DFT results

Cd-substituted ZnO (P63mc, Zn-site dopant fraction 2.78%, dopant concentration 1.2×10²¹ cm⁻³), neutral dopants in a periodic supercell, undoped r2SCAN lattice parameters, without SOC / LAK on r²SCAN geometries (remark: not checked against measurements) / shift of the valence band maximum on doping, referenced to the host atomic cores: 0.020 eV / valence-band-edge spectral weight after doping: 97 % / atom-projected weight of Cd at the valence band edge E$_{V}$: 0.8 % / CBM shift upon doping, with host-core alignment: -0.029 eV / Bloch character retained by the conduction band edge: 100 % / Cd-projected weight of the conduction-band edge: 3.5 %
phosphorus-doped SiGe (F-43m) with a dopant concentration of 3.7×10²⁰ atoms/cm³ (1.56% of the silicon replaced), ordered alloy phase, periodic dopants in the neutral charge state, undoped r2SCAN lattice vectors, spin-orbit effects omitted / r²SCAN (remark: not checked against measurements) / shift of the valence band maximum on doping, referenced to the host atomic cores: -0.026 eV / valence-band-edge spectral weight after doping: 99 % / atom-projected weight of P at the valence band edge E$_{V}$: 0.6 % / CBM shift upon doping, with host-core alignment: -0.038 eV / Bloch character retained by the conduction band edge: 97 % / P-projected weight of the conduction-band edge: 3.3 %
GaN (space group P63mc) with 2.08% Zn occupancy of the Ga sites (9.2×10²⁰ Zn atoms per cm³), neutral dopants in a periodic supercell, undoped r2SCAN lattice parameters, without SOC / TASK on r²SCAN geometries (remark: not checked against measurements) / shift of the valence band maximum on doping, referenced to the host atomic cores: 0.118 eV / valence-band-edge spectral weight after doping: 87 % / atom-projected weight of Zn at the valence band edge E$_{V}$: 4.6 % / CBM shift upon doping, with host-core alignment: 0.057 eV / Bloch character retained by the conduction band edge: 100 % / Zn-projected weight of the conduction-band edge: 0.5 %
F-43m phase of InP with Mg-for-In substitution at 6.25% of the In positions (doping level 1.2×10²¹ cm⁻³), periodic dopant array, charge state q = 0, cell fixed to the undoped r2SCAN+rVV10 lattice, no SOC / TASK on r²SCAN geometries (remark: not checked against measurements) / shift of the valence band maximum on doping, referenced to the host atomic cores: 0.052 eV / valence-band-edge spectral weight after doping: 99 % / atom-projected weight of Mg at the valence band edge E$_{V}$: 0.4 % / CBM shift upon doping, with host-core alignment: 0.176 eV / Bloch character retained by the conduction band edge: 95 % / Mg-projected weight of the conduction-band edge: 0.3 %
ZnO (P63mc) with Ca on 2.78% of the Zn sites (1.2×10²¹ cm⁻³), periodic array of neutral dopants, at the undoped r2SCAN lattice, no spin-orbit coupling / LAK on r²SCAN geometries (remark: not checked against measurements) / shift of the valence band maximum on doping, referenced to the host atomic cores: -0.007 eV / valence-band-edge spectral weight after doping: 96 % / atom-projected weight of Ca at the valence band edge E$_{V}$: 0.2 % / CBM shift upon doping, with host-core alignment: 0.079 eV / Bloch character retained by the conduction band edge: 96 % / Ca-projected weight of the conduction-band edge: 0.6 %
selenium-doped GaAs (F-43m) with a dopant concentration of 6.9×10²⁰ atoms/cm³ (3.12% of the arsenic replaced), neutral dopants in a periodic supercell, undoped r2SCAN lattice parameters, without SOC / LAK on r²SCAN geometries (remark: not checked against measurements) / shift of the valence band maximum on doping, referenced to the host atomic cores: -0.071 eV / valence-band-edge spectral weight after doping: 99 % / atom-projected weight of Se at the valence band edge E$_{V}$: 1.6 % / CBM shift upon doping, with host-core alignment: -0.127 eV / Bloch character retained by the conduction band edge: 84 % / Se-projected weight of the conduction-band edge: 3.4 %
InGaZnO$_{4}$ in the R3m structure with 6.25% H occupancy of the O positions (dopant density 3.1×10²¹ cm⁻³), crystal with Ga and Zn in separate layers, periodic array of neutral dopants, site beside 1 Ga and 3 Zn, at the undoped r2SCAN lattice, no spin-orbit coupling / r²SCAN (remark: not checked against measurements) / shift of the valence band maximum on doping, referenced to the host atomic cores: -0.300 eV / valence-band-edge spectral weight after doping: 57 % / atom-projected weight of H at the valence band edge E$_{V}$: 0.0 % / CBM shift upon doping, with host-core alignment: 0.360 eV / Bloch character retained by the conduction band edge: 84 % / H-projected weight of the conduction-band edge: 4.4 %
SnO$_{2}$ (tetragonal, P42/mnm) with 6.25% Ti occupancy of the Sn site (1.7×10²¹ cm⁻³), neutral dopants in a periodic supercell, undoped r2SCAN lattice parameters, without SOC / HSE06 on r²SCAN geometries (remark: not checked against measurements) / shift of the valence band maximum on doping, referenced to the host atomic cores: 0.064 eV / valence-band-edge spectral weight after doping: 98 % / atom-projected weight of Ti at the valence band edge E$_{V}$: 0.0 % / CBM shift upon doping, with host-core alignment: 0.223 eV / Bloch character retained by the conduction band edge: 93 % / Ti-projected weight of the conduction-band edge: 1.1 %
InP (F-43m) with Bi on 3.12% of the P sites (6.1×10²⁰ cm⁻³), periodic array of neutral dopants, at the undoped r2SCAN+rVV10 lattice, no spin-orbit coupling / TASK on r²SCAN geometries (remark: not checked against measurements) / shift of the valence band maximum on doping, referenced to the host atomic cores: 0.131 eV / valence-band-edge spectral weight after doping: 88 % / atom-projected weight of Bi at the valence band edge E$_{V}$: 10 % / CBM shift upon doping, with host-core alignment: 0.001 eV / Bloch character retained by the conduction band edge: 96 % / Bi-projected weight of the conduction-band edge: 0.8 %
sulfur-doped GaAs (F-43m) with a dopant concentration of 6.9×10²⁰ atoms/cm³ (3.12% of the arsenic replaced), neutral dopants in a periodic supercell, undoped r2SCAN lattice parameters, without SOC / HSE06 on r²SCAN geometries (remark: not checked against measurements) / shift of the valence band maximum on doping, referenced to the host atomic cores: -0.082 eV / valence-band-edge spectral weight after doping: 98 % / atom-projected weight of S at the valence band edge E$_{V}$: 1.2 % / CBM shift upon doping, with host-core alignment: -0.190 eV / Bloch character retained by the conduction band edge: 83 % / S-projected weight of the conduction-band edge: 3.7 %
Si3Ge (P-4m2) with P on 3.12% of the Ge sites (3.8×10²⁰ cm⁻³), ordered alloy, periodic array of neutral dopants, at the undoped r2SCAN lattice, no spin-orbit coupling / r²SCAN (remark: not checked against measurements) / shift of the valence band maximum on doping, referenced to the host atomic cores: -0.027 eV / valence-band-edge spectral weight after doping: 98 % / atom-projected weight of P at the valence band edge E$_{V}$: 0.5 % / CBM shift upon doping, with host-core alignment: -0.063 eV / Bloch character retained by the conduction band edge: 95 % / P-projected weight of the conduction-band edge: 4.4 %
3C-SiC (F-43m) with As on 3.12% of the Si sites (1.5×10²¹ cm⁻³), periodic array of neutral dopants, at the undoped r2SCAN lattice, no spin-orbit coupling / HSE06 on r²SCAN geometries (remark: not checked against measurements) / shift of the valence band maximum on doping, referenced to the host atomic cores: -0.055 eV / valence-band-edge spectral weight after doping: 100 % / atom-projected weight of As at the valence band edge E$_{V}$: 0.6 % / CBM shift upon doping, with host-core alignment: -0.097 eV / Bloch character retained by the conduction band edge: 100 % / As-projected weight of the conduction-band edge: 3.6 %
diamond-structure Ge (Fd-3m) in which Sn replaces 1.85% of the atoms (N_Sn = 8.1×10²⁰ cm⁻³), regularly spaced neutral dopants, constrained to the pristine r2SCAN cell, no SO coupling, CBM assigned to the L point / TASK on r²SCAN geometries (remark: not checked against measurements) / shift of the valence band maximum on doping, referenced to the host atomic cores: 0.033 eV / valence-band-edge spectral weight after doping: 99 % / atom-projected weight of Sn at the valence band edge E$_{V}$: 3.2 % / CBM shift upon doping, with host-core alignment: 0.021 eV / Bloch character retained by the conduction band edge: 98 % / Sn-projected weight of the conduction-band edge: 1.0 %
Si:Pb (Fd-3m, [Pb] = 7.7×10²⁰ cm⁻³, 1.56% of Si sites), periodic dopants in charge state q = 0, undoped lattice parameters from r2SCAN, w/o SOC / HSE06 on r²SCAN geometries (remark: not checked against measurements) / shift of the valence band maximum on doping, referenced to the host atomic cores: 0.071 eV / valence-band-edge spectral weight after doping: 94 % / atom-projected weight of Pb at the valence band edge E$_{V}$: 5.5 % / CBM shift upon doping, with host-core alignment: -0.008 eV / Bloch character retained by the conduction band edge: 97 % / Pb-projected weight of the conduction-band edge: 2.7 %
4H polytype of SiC (P6₃mc) in which arsenic occupies 1.56% of the carbon sites (7.6×10²⁰ dopants per cm³), periodically repeated neutral dopants, h site coordinated by 4 Si, r2SCAN lattice constants of the pristine host, site symmetry 3m, no SOC / HSE06 on r²SCAN geometries (remark: not checked against measurements; another form is close in energy, and other methods may prefer it) / shift of the valence band maximum on doping, referenced to the host atomic cores: 0.035 eV / valence-band-edge spectral weight after doping: 93 % / atom-projected weight of As at the valence band edge E$_{V}$: 4.7 % / CBM shift upon doping, with host-core alignment: -0.094 eV / Bloch character retained by the conduction band edge: 92 % / As-projected weight of the conduction-band edge: 1.4 %
InGaZnO$_{4}$ in the R3m structure with 11.1% Al occupancy of the Ga positions (dopant density 1.4×10²¹ cm⁻³), crystal with separate Ga and Zn layers, neutral dopants in a periodic supercell, undoped r2SCAN lattice parameters, without SOC / TASK on r²SCAN geometries (remark: not checked against measurements) / shift of the valence band maximum on doping, referenced to the host atomic cores: -0.004 eV / valence-band-edge spectral weight after doping: 99 % / atom-projected weight of Al at the valence band edge E$_{V}$: 0.1 % / CBM shift upon doping, with host-core alignment: 0.059 eV / Bloch character retained by the conduction band edge: 100 % / Al-projected weight of the conduction-band edge: 0.8 %